Calculated properties

formula	case	functional	remark	upper bound on log10(k∞/s⁻¹) at 200 °C	upper bound on log10(k∞/s⁻¹) at 300 °C	upper bound on log10(k∞/s⁻¹) at 400 °C
the gas-phase reaction [GaH2(OiPr)]2 → 2 GaH2(OiPr)	-	a collision-limit estimate on CCSD(T)//PBE0-D3(BJ)	not checked against measurements	-1.4	2.4	5.1
the gas-phase reaction Mo(O)H4 → Mo(O)H3 + H	-	a collision-limit estimate on CCSD(T)//PBE0-D3(BJ)	not checked against measurements; a structure keeps a stray imaginary mode	-11.6	-6.5	-3.0
the gas-phase reaction TeCl(NCO) → TeCl + NCO	-	a collision-limit estimate on ωB97M(2)//PBE0-D3(BJ)	not checked against measurements; spin-orbit coupling is treated only roughly	-10.6	-5.8	-2.4
gas-phase reaction SnHI3 → SnI3 + H	-	a collision-limit estimate on CCSD(T)//PBE0-D3(BJ)	not checked against measurements	-12.8	-7.6	-4.0
gas-phase reaction Mn(CO)5 → Mn(CO)4 + CO	-	a collision-limit estimate on ωB97M(2)//PBE0-D3(BJ)	not checked against measurements; far from the other functionals; a ground state's spin is unsure	-7.7	-3.2	0.0
the gas-phase reaction As(OSiMe3)3 → As(OSiMe3)2 + OSiMe3	-	a collision-limit estimate on ωB97M-V//PBE0-D3(BJ)	not checked against measurements	-23.0	-15.3	-9.9
the gas-phase reaction LaEt3 → LaEt2 + Et	-	a collision-limit estimate on r²SCAN-D4//PBE0-D3(BJ)	not checked against measurements	-6.7	-2.0	1.3
gas-phase reaction [Al(NCO)3]2 → 2 Al(NCO)3	-	a collision-limit estimate on ωB97M(2)//PBE0-D3(BJ)	not checked against measurements	-1.7	2.0	4.6
gas-phase reaction ZnCl(NSi2H6) → ZnCl + NSi2H6	NSi2H6: disilylamido	a collision-limit estimate on CCSD(T)//PBE0-D3(BJ)	not checked against measurements	-25.3	-17.6	-12.2
gas-phase reaction MoO3 → MoO2 + O	-	a collision-limit estimate on CCSD(T)//PBE0-D3(BJ)	not checked against measurements; a large T1 diagnostic	-45.1	-34.1	-26.4
the gas-phase reaction SF5 → SF4 + F	-	a collision-limit estimate on CCSD(T)//PBE0-D3(BJ)	not checked against measurements	0.3	3.2	5.4
gas-phase reaction GaMe2Et → GaMe2 + Et	-	a collision-limit estimate on PBE0-D3(BJ)	not checked against measurements	-12.0	-6.6	-2.7
the gas-phase reaction SiH2(PMe3) → SiH2 + PMe3	-	a collision-limit estimate on PBE0-D3(BJ)	not checked against measurements	-3.5	0.1	2.6
the gas-phase reaction BaCp2 → BaCp + Cp	-	a collision-limit estimate on ωB97M-V//PBE0-D3(BJ)	not checked against measurements	-24.1	-16.7	-11.5
gas-phase reaction SiF(NMe2)3 → Si(NMe2)3 + F	-	a collision-limit estimate on ωB97M(2)//PBE0-D3(BJ)	not checked against measurements	-57.0	-43.9	-34.7
gas-phase reaction Ti(iPr)4 → Ti(iPr)3 + iPr	-	a collision-limit estimate on r²SCAN-D4//PBE0-D3(BJ)	not checked against measurements	-5.3	-0.9	2.2